DFT results

1. an O vacancy near the interface of amorphous La2O3 on amorphous SiO2, 4.9 Å into the amorphous La2O3 from interface 2, at a site bonded to 4 La: HSE (remark: one site in one model) M_tot (spin) for charge state 0 0.00 μ_B, smallest La-La interatomic distance across the vacant site (charge state 0) 3.63 angstrom
2. layered hexagonal phase of GaN containing lithium at 4.17% and phosphorus at 4.17% of the cation sites, constrained to stay flat, relaxed lattice parameters and positions (zero stress), one Ga44Li2P2N48 SQS, no configurational averaging: r2SCAN+rVV10 average Bader charge of Ga 1.70 e, average Bader charge of Li 0.87 e, average Bader charge of P 3.32 e, average Bader charge of N -1.73 e
3. monoclinic HfO2 (P2_1/c), Hf-site W complexed with Hf-site Ca, charge -2, spin 1, about C1 symmetry, nucleus: O with 2 Hf at 2.04 to 2.09 Å and 1 W at 2.07 Å, 2.07 Å from the atom with the most spin: DD-PBE0 on HSE06 geometries ¹⁷O A_iso 2.48 MHz, ¹⁷O dipolar hyperfine coupling T (A∥ = a_iso + 2T) -2.60 MHz, C_Q(¹⁷O) -2.87 MHz, N↑ − N↓ in the atom's Voronoi cell 0.080 electrons
4. Al2O3(0001) (α phase, clean surface), Si atom (bonded to 2 F, and to O of the surface) of intact adsorbed SiF2, 0.73 nm⁻² coverage: r2SCAN ΔSCF on r2SCAN+rVV10 geometries (remark: its lab check passed, but had no case like this; partly dissociated, with a bond stretched by over 18%; at best metastable, as a reacted form is lower) Si 2p3/2 binding energy (referenced to the vacuum level of the adsorbate-free surface, calibrated to one measured line) 107.44 eV
5. a-Si2N2O whose surface holds 1.7 NH2, 3.4 OH and 3.4 NH per nm², F atom (bonded to W; one of 6 alike) of intact adsorbed WF6, 0.85 nm⁻² coverage: r2SCAN on r2SCAN+rVV10 geometries (remark: one small patch, and a learned potential made the glass; the surface is metastable, as it has a lower form; a bond of the surface opens; less sure, as electrons probably drifted into a level that the hole pulls down) Bader charge on core-ionised F, counting the hole's positive charge 0.05 e, increase in the adsorbate's Bader electron population with the core hole (an overestimate of the charge transfer) 0.23
6. perovskite KNbO3, (110) film at +2% biaxial strain, space group P1, pseudocubic axes a ≤ b, single domain at 0 K and fixed strain: GGA-PBEsol (remark: the same calculation in r2SCAN+rVV10 missed its lab check; functionals give different space groups; the cell is polar, so this may be a frozen ferroelectric's response; one mode may be slightly unstable; r2SCAN+rVV10 missed a lab check of how strain shifts anatase's soft mode) electric-field-induced polarisation at 1 MV/cm along the softer of the two film-normal directions 4.25 μC cm⁻², stored energy density U (E = 1 MV/cm, out of plane, softer polarity) 2.20 J/cm³
7. TiSi2 (Fddd), Pt randomly substituted for Ti, concentration 36% on the titanium sublattice, 11.9 per 100 sites overall: GGA-PBEsol (remark: many defects may have changed form on relaxing; a cell changed shape, which a film might not allow) typical Pt–Pt nearest-neighbor distance 3.68 angstrom, typical separation of Pt from its nearest Ti neighbour 2.97 angstrom, typical separation of Pt from its nearest Si neighbour 2.44 angstrom, typical Ti–Ti nearest-neighbor distance 3.16 angstrom, typical separation of Ti from its nearest Si neighbour 2.53 angstrom, typical Si–Si nearest-neighbor distance 2.47 angstrom
8. SrO-terminated tetragonal SrTiO3 (001), bare before modification, with 2.5 O/nm² substituted by 2 Br each, lateral cell area of 1.21 nm²: RPBE//r2SCAN+rVV10 (remark: a rebuilt layer, which a real surface needn't reach) ΔE_vac vs. the unmodified surface (referenced to the potential deep in the slab) 3.19 eV